DFT results

NaCa<sub>2</sub>AgSb<sub>2</sub> [Pmc2<sub>1</sub>, no. 26] was studied in HSE, where its enthalpy of formation equals -0.83 eV per atom.
Th<sub>4</sub>MoReC<sub>4</sub> [Cm, no. 8] was studied in r²SCAN, where its enthalpy of formation equals -0.27 eV per atom.
LiMg<sub>2</sub>HgCd<sub>2</sub> [Pmma, no. 51] was studied in GGA-PBEsol, where its enthalpy of formation equals -0.23 eV per atom.
AuPb<sub>2</sub> [Fm-3m, no. 225] was studied in r²SCAN, where its enthalpy of formation equals -0.05 eV per atom. As measured, AuPb2 (I4/mcm) has a formation enthalpy of -1.5 kcal/mol, or -0.0217 eV/atom (298 K).
Within r²SCAN, KB6 [Pm-3m] is found to have an enthalpy of formation of -0.08 eV per atom.
Within r²SCAN+D4, Ge<sub>4</sub>TeSe<sub>3</sub> [P3m1, no. 156] is found to have an enthalpy of formation of -0.18 eV per atom.
Within HSE, Zn<sub>3</sub>SeS<sub>2</sub> [Cmc2<sub>1</sub>, no. 36] is found to have an enthalpy of formation of -0.93 eV per atom.
Ca<sub>3</sub>InH [Pm-3m, no. 221] was studied in r²SCAN, where its enthalpy of formation equals -0.44 eV per atom.
CuCrF<sub>4</sub> [Cmmm, no. 65] was studied in r²SCAN+U, where its enthalpy of formation equals -2.35 eV per atom.
Li2Si3B2O10 [C2] was studied in PBE0, where its enthalpy of formation equals -2.71 eV per atom.
Within r²SCAN+rVV10, Li<sub>2</sub>CeBr<sub>4</sub>Cl<sub>2</sub> [C2/m, no. 12] is found to have an enthalpy of formation of -1.90 eV per atom.
BaCdGe [P-6m2] was studied in r²SCAN+rVV10, where its enthalpy of formation equals -0.56 eV per atom.
skutterudite-type NiSb<sub>3</sub> was studied in r²SCAN, where its enthalpy of formation equals -0.13 eV per atom.
BaZnSbF [P4/nmm, no. 129] was studied in HSE, where its enthalpy of formation equals -1.95 eV per atom.
Within r²SCAN+rVV10, PtRhTe<sub>2</sub> [R3m, no. 160] is found to have an enthalpy of formation of -0.27 eV per atom.
Within r²SCAN, Zr<sub>3</sub>Zn [Pm-3m, no. 221] is found to have an enthalpy of formation of -0.13 eV per atom.
Within r²SCAN, CsAgZrS<sub>3</sub> [Cmcm, no. 63] is found to have an enthalpy of formation of -1.36 eV per atom.
Within r²SCANh, Sn<sub>2</sub>SiSe<sub>4</sub> [Pc, no. 7] is found to have an enthalpy of formation of -0.46 eV per atom.
Within r²SCAN+rVV10, Tl<sub>3</sub>TaO<sub>4</sub> [P6<sub>3</sub>, no. 173] is found to have an enthalpy of formation of -1.75 eV per atom.
Within r²SCAN+rVV10, Pt<sub>2</sub>H [P-6m2, no. 187] is found to have an enthalpy of formation of 0.03 eV per atom.
Within r²SCAN, silver(I) arsenate [P-43n, no. 218] is found to have an enthalpy of formation of -0.75 eV per atom. Experimentally, it has a formation enthalpy of -634 kJ/mol, or -0.821 eV/atom (cubic, 298 K).
Ac<sub>3</sub>CuCl<sub>3</sub> [Pm-3m, no. 221] was studied in r²SCAN+rVV10, where its enthalpy of formation equals -1.62 eV per atom.
Within r²SCAN, SrPd<sub>2</sub>Cd<sub>2</sub> [P4/nmm, no. 129] is found to have an enthalpy of formation of -0.50 eV per atom.
BaPd<sub>2</sub>Cd<sub>4</sub> [P4<sub>2</sub>/mnm, no. 136] was studied in r²SCAN, where its enthalpy of formation equals -0.48 eV per atom.